Computed values

[PBE0@PBE] CsReN2F2 (C2/c), +2% uniaxial strain along [100]: calculated smallest direct gap = 2.661 eV